Computed values

AgPtAsS2 (Cmc21) / r2SCAN / calculated direct band gap deformation potential ∂E_g,dir/∂ln V: -1.46 eV / incompressibility K: 102 GPa